Simulation summary

formula & symmetry & case & functional & remark & result \\
\hline
K₆CuSi₂O₈ & P-1 & - & r2SCAN & - & largest spin moment on one atom 0.610 μB \\
chromium aluminum selenide CrAlSe₃ & Cmc2₁ & - & HSE06 & - & largest spin moment on one atom 3.177 μB \\
In₂Al₅P₃As₄ & R3m & silicon incorporated on the phosphorus sublattice (SiP) (next to 4 Al), 1 out of 9 & r2SCAN & - & largest spin moment on one atom 0.169 μB \\
NaTmS₂O₈ (010) & P2₁/m & t_film = 3.4 Å & HISS & - & largest spin moment on one atom 1.970 μB \\
Yb-Pd-Zn compound YbPdZn & - & (001)-oriented slab, thickness ~8 Å, Ce replacing the outermost Yb atoms & LDA+SOC & 4f moments left out & largest spin moment on one atom 0.815 μB; largest orbital moment on one atom, in size 1.186 μB \\
hafnium niobium titanium oxide HfNb₂TiO₈ & C2 & - & HSE03 & - & largest spin moment on one atom 0.748 μB \\
scandium titanium copper oxide Sc₁₂TiCu₁₃O₂₆ & R-3 & - & r2SCAN+D3(BJ)-ATM & - & largest spin moment on one atom 0.705 μB \\
cotunnite hafnium(IV) oxide & - & manganese incorporated on the hafnium sublattice (MnHf), 1 out of 8 & r2SCAN+rVV10 & doubtful: differences from other cells or methods may come from unequal k-meshes, smearings or other settings & largest spin moment on one atom 2.696 μB \\
SrCeI4 & C2/c & - & HISS & - & largest spin moment on one atom 1.133 μB \\
magnesium lead manganese oxide Mg₂PbMnO₆ & R3 & indium incorporated on the magnesium sublattice (InMg) (site 1 of 2), 1 out of 8 & PBEsol & - & largest spin moment on one atom 2.426 μB \\
Ti-Au-Al compound TiAu₂Al & P4/mmm & (110) slab, t_film = 4.3 Å & LDA & - & largest spin moment on one atom 0.834 μB \\
potassium ruthenium bromide K₂RuBr₆ & C2/m & - & r2SCAN+D3(BJ) & - & largest spin moment on one atom 1.501 μB \\
TiVO4 & P212121 & - & HSE06 & - & largest spin moment on one atom 0.826 μB \\
H2VSeO5 & P-1 & - & r2SCAN+D3(BJ) & - & largest spin moment on one atom 1.028 μB \\
sodium uranium oxide Na₂UO₃ & C2/m & (010) slab, t_film = 5.1 Å & PBEsol & - & largest spin moment on one atom 0.991 μB \\
Mn-Fe-Al compound MnFe₂Al & I4/mmm & - & MS1 & doubtful: the cells may be in different spin or electronic states, so their differences needn't come from the stated change & largest spin moment on one atom 2.103 μB \\
cesium potassium cobalt oxide CsK₂CoO₂ & I4/mmm & - & r2SCAN & - & largest spin moment on one atom 1.754 μB \\
rubidium silver chromium chloride Rb₂AgCrCl₆ & R-3 & - & mTASK & - & largest spin moment on one atom 3.310 μB \\
Fe₄OF₇ & Imm2 & - & r2SCAN & doubtful & largest spin moment on one atom 3.811 μB \\
NaH₃O₂ & Pbca & neutral missing sodium atom (VNa), cell size N_atoms = 48 & HSE06+D3(BJ) & doubtful: differences from other cells or methods may come from unequal k-meshes, smearings or other settings & largest spin moment on one atom 0.196 μB \\
alpha-TeVO₄ (001) & - & t_film = 6.0 Å & r2SCAN+rVV10 & - & largest spin moment on one atom 0.762 μB \\
nickel lead platinum oxide Ni₂PbPtO₆ & R3 & - & HISS & - & largest spin moment on one atom 1.725 μB \\
Rh-Co-Al compound RhCo₂Al₃ & P4/mmm & (110) slab, t_film = 6.1 Å & r2SCAN & doubtful & largest spin moment on one atom 1.061 μB \\
gallium bismuth selenide Ga₁₆BiSe₁₅ & P3m1 & - & vdW-DF & doubtful & largest spin moment on one atom 0.136 μB \\